ordered Ga0.25Al0.75As [P2/m]
functional: hybrid DFT (HSE06)
volume per atom: 18 Å^3/atom